Calculated properties

MgNb₂Ni₃ in No. 123 by DFT-r2SCAN => formation energy from the elements -0.12 eV per atom
ZrNbMo in No. 156 by DFT-PBEsol (remark: without LO-TO splitting) => highest optical phonon frequency at Γ 182 1/cm